β-Ga2O3, substitutional N impurity at the O site adjacent to a substitutional N impurity at the O site (NO–NO), charge 0, on the O site with 3 Ga at 1.84 to 1.94 Å, atom: Ga with 3 O at 1.84 to 1.87 Å and 1 N at 1.94 Å, 1.9 Å from the defect
functional: PBEsol ΔSCF on r²SCAN geometries
remark: such values missed their lab check, which had only other elements
core-level Ga 2p binding-energy shift (relative to the same site in the perfect crystal): -0.06 eV
core-level Ga 2p binding-energy shift (relative to the mean over Ga's sites in the perfect crystal): 0.01 eV

a-InGaZnO (In:Ga:Zn = 1:3:2), Ga atom (neighbours O at 1.81, 1.84, 1.84 and 1.88 Å; nearest metal Zn at 3.08 Å), quenched structure 7, no defects
functional: r²SCAN ΔSCF
remark: not checked against measurements; a learned potential made the glass
core-level Ga 2p binding-energy shift (relative to its element's mean in the defect-free film): 0.08 eV

a-InGaO (In:Ga = 1:1), Ga atom (neighbours O at 1.90, 1.96, 1.99 and 2.17 Å; H at 1.67 Å; nearest metal Ga at 3.05 Å; 1.67 Å from the defect) at an O vacancy holding one H (charge +1; as H on metal; the missing O was bonded to 1 In and 2 Ga; nearest metals Ga at 1.8 Å, Ga at 2.2 Å, In at 2.5 Å, Ga at 2.8 Å and In at 3.6 Å)
functional: LAK ΔSCF on r²SCAN geometries
remark: not checked against measurements; a learned potential made the glass; without the cell's charged background, about 0.2 eV higher per unit of positive charge
core-level Ga 2p binding-energy shift (relative to its element's mean in the defect-free film): 0.04 eV

amorphous Al2O3 on amorphous InGa3Zn2O8, Ga atom (bonded to 4 O at 1.86 to 1.93 Å; 2.0 Å from the defect's centre; 0.9 Å into the amorphous Al2O3 from the interface) at an O vacancy with added 2 H (charge +2; 0.9 Å into the amorphous InGa3Zn2O8 from the interface) in a stack
functional: HSE06 ΔSCF
remark: atoms' shifts narrowly missed their lab check; one small model of the interface; includes a wider rearrangement of the stack
core-level Ga 2p binding-energy shift (relative to the same atom without the defect): 0.27 eV

a-InGaZnO (In:Ga:Zn = 5:1:3), Ga atom (neighbours O at 1.82, 1.83, 1.84 and 1.88 Å; nearest metal Ga at 3.09 Å), quenched structure 1, no defects
functional: HSE06 ΔSCF on r²SCAN geometries
remark: not checked against measurements; a learned potential made the glass
core-level Ga 2p binding-energy shift (relative to its element's mean in the defect-free film): 0.35 eV

InGaZnO4 in a low-density amorphous state at 5.53 g/cm³, Ga atom (neighbours O at 1.86, 1.93, 1.94 and 2.10 Å; H at 1.74 Å; nearest metal Zn at 3.14 Å; 1.74 Å from the defect) at interstitial H (charge -1; as H on metal; nearest metals Ga at 1.7 Å, Zn at 1.8 Å, Zn at 2.1 Å, Zn at 3.3 Å and Ga at 3.7 Å)
functional: r²SCAN ΔSCF
remark: not checked against measurements; a learned potential made the glass; usually not the lowest form at this charge; includes a lasting rearrangement of the glass; without the cell's charged background, about 0.2 eV higher per unit of positive charge
core-level Ga 2p binding-energy shift (relative to its element's mean in the defect-free film): -0.19 eV

a-GaZnO (Ga:Zn = 5:1), Ga atom (neighbours O at 1.82, 1.85 and 1.86 Å; H at 1.60 Å; nearest metal Zn at 3.10 Å; 1.6 Å from the defect) at an O vacancy holding one H (charge +1; as H on metal; the missing O was bonded to 2 Ga and 2 Zn; nearest metals Ga at 1.9 Å, Zn at 2.0 Å, Zn at 2.3 Å, Ga at 2.4 Å and Ga at 3.2 Å)
functional: r²SCAN ΔSCF
remark: not checked against measurements; a learned potential made the glass; without the cell's charged background, about 0.2 eV higher per unit of positive charge
core-level Ga 2p binding-energy shift (relative to its element's mean in the defect-free film): 0.24 eV

a-InGaZnO (In:Ga:Zn = 3:1:1), Ga atom (neighbours O at 1.88, 1.96, 1.96 and 2.01 Å; H at 1.66 Å; nearest metal In at 2.95 Å; 1.66 Å from the defect) at an O vacancy holding one H (charge -1; as H on metal; the missing O was bonded to 3 In and 1 Ga; nearest metals Ga at 1.4 Å, In at 2.0 Å, In at 2.5 Å, In at 3.6 Å and Ga at 3.9 Å)
functional: HSE06 ΔSCF on r²SCAN geometries
remark: not checked against measurements; a learned potential made the glass; metals trap two of the electrons, and in HSE06 such forms are almost never as stable as charge +1; without the cell's charged background, about 0.2 eV higher per unit of positive charge
core-level Ga 2p binding-energy shift (relative to its element's mean in the defect-free film): -0.28 eV

amorphous In-Ga-Zn oxide (In:Ga:Zn = 2:1:2), Ga atom (neighbours O at 1.82, 1.87, 1.91 and 1.96 Å; nearest metal Zn at 2.85 Å; 2.78 Å from the defect) at an O vacancy (charge +2; the missing O was bonded to 1 In and 2 Ga; nearest metals Ga at 2.6 Å, In at 2.7 Å, Ga at 2.8 Å, Zn at 3.3 Å and Ga at 3.3 Å)
functional: LAK ΔSCF on r²SCAN geometries
remark: not checked against measurements; a learned potential made the glass; without the cell's charged background, about 0.2 eV higher per unit of positive charge
core-level Ga 2p binding-energy shift (relative to its element's mean in the defect-free film): 0.69 eV

amorphous Ga-Zn oxide (Ga:Zn = 1:2), Ga atom (neighbours O at 1.82, 1.84, 1.87 and 1.88 Å; nearest metal Zn at 2.85 Å), defect-free, quenched sample 2
functional: LAK ΔSCF on r²SCAN geometries
remark: not checked against measurements; a learned potential made the glass
core-level Ga 2p binding-energy shift (relative to its element's mean in the defect-free film): -0.36 eV

a-GaZnO (Ga:Zn = 1:1), Ga atom (with a share of the trapped electrons; neighbours O at 1.82, 1.90 and 1.90 Å; nearest metal Ga at 2.36 Å; 1.72 Å from the defect) at an O vacancy (charge 0; the missing O was bonded to 3 Ga; nearest metals Ga at 1.5 Å, Ga at 1.7 Å, Ga at 2.7 Å, Zn at 3.1 Å and Zn at 3.2 Å)
functional: r²SCAN ΔSCF
remark: not checked against measurements; a learned potential made the glass
core-level Ga 2p binding-energy shift (relative to its element's mean in the defect-free film): -0.58 eV

amorphous In-Ga-Zn oxide (In:Ga:Zn = 1:3:6), Ga atom (neighbours O at 1.84, 1.88 and 1.93 Å; H at 1.56 Å; nearest metal Zn at 3.02 Å; 1.56 Å from the defect) at an O vacancy holding one H (charge -1; as H on metal; the missing O was bonded to 2 Ga and 2 Zn; nearest metals Ga at 1.8 Å, Ga at 2.2 Å, Zn at 2.4 Å, Zn at 2.6 Å and Zn at 2.9 Å)
functional: HSE06 ΔSCF on r²SCAN geometries
remark: not checked against measurements; a learned potential made the glass; metals trap two of the electrons, and in HSE06 such forms are almost never as stable as charge +1; without the cell's charged background, about 0.2 eV higher per unit of positive charge
core-level Ga 2p binding-energy shift (relative to its element's mean in the defect-free film): 0.23 eV

a-InGaO (In:Ga = 3:1), Ga atom (neighbours O at 1.87, 1.91, 1.98, 1.99 and 2.02 Å; nearest metal Ga at 3.03 Å), quenched structure 1, no defects
functional: r²SCAN ΔSCF
remark: not checked against measurements; a learned potential made the glass
core-level Ga 2p binding-energy shift (relative to its element's mean in the defect-free film): -0.19 eV

amorphous In-Ga-Zn oxide (In:Ga:Zn = 1:4:1), nearest metal to an H on metal at interstitial H (charge -1)
functional: r²SCAN ΔSCF
remark: not checked against measurements; a learned potential made the glass; without the cell's charged background, about 0.2 eV higher per unit of positive charge; some sites include a lasting rearrangement of the glass; most sites probably have a lower form
core-level Ga 2p binding-energy shift (relative to its element's mean in the defect-free film, mean over 6 sites where that is Ga): -0.37 eV
core-level Ga 2p binding-energy shift (relative to its element's mean in the defect-free film, lowest of 6 sites where that is Ga): -0.69 eV
core-level Ga 2p binding-energy shift (relative to its element's mean in the defect-free film, highest of 6 sites where that is Ga): -0.19 eV

a-InGaO (In:Ga = 1:5), Ga atom (neighbours O at 1.91, 1.93, 2.00 and 2.10 Å; H at 1.57 Å; nearest metal Ga at 3.09 Å; 1.57 Å from the defect) at an O vacancy holding one H (charge -1; as H on metal; the missing O was bonded to 1 In and 2 Ga; nearest metals Ga at 1.9 Å, In at 2.0 Å, Ga at 2.4 Å, Ga at 3.4 Å and Ga at 3.6 Å)
functional: LAK ΔSCF on r²SCAN geometries
remark: not checked against measurements; a learned potential made the glass; metals trap two of the electrons, and in HSE06 such forms are almost never as stable as charge +1; without the cell's charged background, about 0.2 eV higher per unit of positive charge
core-level Ga 2p binding-energy shift (relative to its element's mean in the defect-free film): -0.16 eV

a-InGaZnO (In:Ga:Zn = 1:2:1), Ga atom (with a share of the trapped electrons; neighbours O at 2.02, 2.06 and 2.12 Å; nearest metal Ga at 2.85 Å; 3.99 Å from the defect) at interstitial H (charge -1; as a hydroxyl; nearest metals Zn at 2.4 Å, Ga at 2.5 Å, Zn at 2.6 Å, Ga at 2.7 Å and Zn at 2.7 Å)
functional: LAK ΔSCF on r²SCAN geometries
remark: not checked against measurements; a learned potential made the glass; it may ionize in a larger cell; metals trap two of the electrons, and in HSE06 such forms are almost never as stable as charge +1; without the cell's charged background, about 0.2 eV higher per unit of positive charge
core-level Ga 2p binding-energy shift (relative to its element's mean in the defect-free film): -1.00 eV

amorphous In-Ga-Zn oxide (In:Ga:Zn = 2:1:3), Ga atom (neighbours O at 1.83, 1.85 and 1.85 Å; H at 1.68 Å; nearest metal In at 3.04 Å; 1.68 Å from the defect) at an O vacancy holding one H (charge +1; as H on metal; the missing O was bonded to 1 In, 1 Ga and 2 Zn; nearest metals Ga at 1.8 Å, Zn at 2.0 Å, Zn at 2.4 Å, In at 2.6 Å and Zn at 3.5 Å)
functional: LAK ΔSCF on r²SCAN geometries
remark: not checked against measurements; a learned potential made the glass; without the cell's charged background, about 0.2 eV higher per unit of positive charge
core-level Ga 2p binding-energy shift (relative to its element's mean in the defect-free film): 0.34 eV

a-GaZnO (Ga:Zn = 2:1), Ga atom (neighbours O at 1.82, 1.85, 1.86 and 1.86 Å; nearest metal Zn at 2.93 Å), quenched structure 1, no defects
functional: LAK ΔSCF on r²SCAN geometries
remark: not checked against measurements; a learned potential made the glass
core-level Ga 2p binding-energy shift (relative to its element's mean in the defect-free film): -0.50 eV

ZB GaAs, substitutional Ru impurity at the Ga site (RuGa), charge +1, atom: Ga with 4 As at 2.45 to 2.50 Å, 4.0 Å from the defect
functional: PBEsol ΔSCF on r²SCAN geometries
remark: such values missed their lab check, which had only other elements; one k-point can split like atoms by about 0.3 eV
core-level Ga 2p binding-energy shift (relative to the perfect crystal): 0.12 eV

pseudomorphic Al0.25Ga0.75N on GaN(0001), Ga atom (bonded to 1 H at 1.83 Å and 4 N at 1.99 to 2.02 Å; bonded to the added H; 1.6 Å into the Al0.25Ga0.75N from the interface at the Ga face (0001) of GaN) at interstitial H (charge -1; 2.3 Å into the Al0.25Ga0.75N from the interface at the Ga face (0001) of GaN) in a stack
functional: HSE06 ΔSCF
remark: atoms' shifts narrowly missed their lab check; one small model of the interface; the alloy is an ordered stand-in; includes this model's interface dipole
core-level Ga 2p binding-energy shift (relative to the mean line inside the GaN without the defect): -0.60 eV

a-InGaZnO (In:Ga:Zn = 2:1:1), Ga atom (neighbours O at 1.84, 1.86 and 1.94 Å; H at 1.58 Å; nearest metal Zn at 2.85 Å; 1.58 Å from the defect) at an O vacancy holding two H (charge 0; as two H on metals; the missing O was bonded to 1 In, 1 Ga and 1 Zn; nearest metals Zn at 1.5 Å, Ga at 2.0 Å, In at 2.2 Å, Ga at 2.8 Å and Zn at 3.7 Å)
functional: LAK ΔSCF on r²SCAN geometries
remark: not checked against measurements; a learned potential made the glass
core-level Ga 2p binding-energy shift (relative to its element's mean in the defect-free film): -0.06 eV

amorphous In-Ga-Zn oxide (In:Ga:Zn = 2:3:1), Ga atom (with a share of the trapped electrons; neighbours O at 1.89, 1.93 and 1.98 Å; nearest metal Ga at 2.59 Å; 1.46 Å from the defect) at an O vacancy (charge 0; the missing O was bonded to 1 In and 2 Ga; nearest metals Ga at 1.5 Å, Ga at 1.5 Å, In at 2.3 Å, Ga at 2.7 Å and Ga at 3.5 Å)
functional: HSE06 ΔSCF on r²SCAN geometries
remark: not checked against measurements; a learned potential made the glass
core-level Ga 2p binding-energy shift (relative to its element's mean in the defect-free film): -0.13 eV

wurtzite GaN (space group P63mc), S on N's site next to interstitial H, charge 0, atom: Ga with 1 H at 1.61 Å, 3 N at 1.95 to 1.96 Å and 1 S at 2.35 Å, 1.6 Å from the defect
functional: r²SCAN ΔSCF
remark: such values missed their lab check, which had only other elements
core-level Ga 2p binding-energy shift (relative to the perfect crystal): -0.39 eV
initial-state part of the Ga 2p shift (relative to the perfect crystal): -0.21 eV
final-state (screening) part of the Ga 2p shift (relative to the perfect crystal): -0.18 eV

Al2O3 on In3GaZn2O8 (both amorphous), Ga atom (bonded to 6 O at 1.87 to 2.28 Å; 3.1 Å from the defect's centre; at the interface) at an O vacancy (charge 0; 2.8 Å into the amorphous In3GaZn2O8 from the interface) in a stack
functional: HSE06 ΔSCF
remark: atoms' shifts narrowly missed their lab check; one small model of the interface; includes a wider rearrangement of the stack; not converged with the cell's size
core-level Ga 2p binding-energy shift (relative to the mean line inside the amorphous In3GaZn2O8 without the defect): 0.72 eV